First-principles data

According to DFT-LDA, double-layer WSSe with AbA BcB stacking order and S-terminated outer surfaces (planes S, W, Se, Se, W, S) (sites lettered from the bottom, anions in capitals, doped by two symmetric gates, carriers at 300 K, atoms held fixed, steps are vacuum above minus below, each extrapolated to the plane midway between the outermost atoms) (remark: the same calculation in r2SCAN+rVV10 missed its lab check) has a Δφ (3×10¹³ electrons/cm²) of -22.6 mV.